crystal  symmetry  case  theory  near-Fermi-level density of states (DOS, window half-width ≈ 0.4 eV) [states/eV per atom]
LaZn<sub>3</sub>Si<sub>2</sub>  P6/mmm  relaxed from P63/mcm  PBE  0.464
ReAl<sub>6</sub>  Cmcm  uniaxial strain ∥ [100]: +2.4%, transverse dimensions constant  PBEsol  0.245